First-principles data

Ti₇Ni₁₆Si₆ (space group #225) by r2SCAN+rVV10 => density 6.96 g/cm^3, energy relative to the most stable decomposition products 37 meV atom⁻¹, cohesive energy 5.56 eV atom⁻¹, DOS at the Fermi level 0.63 per eV per atom
Ba2Co2O5 (space group P4/mmm), double counting: following, kelvin: 600 by PBEsol+DMFT at 600 K => share of the density of states projected onto magnetic ions at the poorer gap edge in dynamical mean-field theory (0 if there is no gap or a wide band sets it) 71 %
MnPtO₃ (space group #161) by DFT-r2SCAN => largest site-resolved magnetic moment 3.90 μ_B, μ_0M 0.00 T, ferromagnetic stabilization energy relative to the lowest competing magnetic order -55.4 meV per magnetic atom
KSbF₆ (potassium hexafluoroantimonate) (space group #166) by DFT-r2SCAN => density 3.69 g/cm^3, energy relative to the most stable decomposition products 5 meV atom⁻¹ [measured: KSbF6 (cubic, Ia-3): density 3.457 g/cm³]